DFT results

compound  space group  system  functional  remark  ω$_{max}$(Γ) [1/cm]
Rb2Li2SiO4  C2/m  -  MACE-MPA-0 (machine-learned potential)  without LO-TO splitting  749
L10 InMg  -  -  DFT (r2SCAN)  without LO-TO splitting  202
sulfur mononitride  P2$_1$/c  at 6 GPa  rev-vdW-DF2  without LO-TO splitting  922
Li2CdSiSe2Te2  C2  -  SevenNet-0 (machine-learned potential)  without LO-TO splitting  413